When Be₂Cd₂SeTe₃ [R3m, #160] is calculated with PET-MAD-S 1.6 (machine-learned potential), the shear modulus (Hill average) is 22.95 GPa, the Young's modulus (Hill average) is 59.30 GPa, the elastic constant C11 is 76.40 GPa, the elastic constant C12 is 28.78 GPa, the elastic constant C13 is 28.82 GPa and the elastic constant C33 is 105.5 GPa.
We ran MACE-MPA-0 (machine-learned potential) on CdZnSc₄O₈ [F4̄3m, #216] and found that its shear modulus (Hill average) is 58.05 GPa, its Young's modulus (Hill average) is 153.5 GPa, its elastic constant C11 is 195.0 GPa, its elastic constant C12 is 118.4 GPa, its elastic constant C44 is 76.72 GPa and its Poisson's ratio (Hill average) is 0.322.